DFT results

YGaSc2Al2N6 [C2] by PBE → minimum distance from Y to its nearest neighbors 2.298 Å, maximum first-shell Y–neighbour separation r_max 2.374 Å
yttrium scandium indium nitride (Y6ScInN8) [#12] by PBE → minimum distance from Y to its nearest neighbors 2.366 Å, maximum first-shell Y–neighbour separation r_max 2.454 Å
lanthanum yttrium oxide (LaYO3) [#156], -1.2% biaxial strain parallel to (0001) by PBEsol (remark: doubtful) → minimum distance from Y to its nearest neighbors 2.204 Å, maximum first-shell Y–neighbour separation r_max 2.215 Å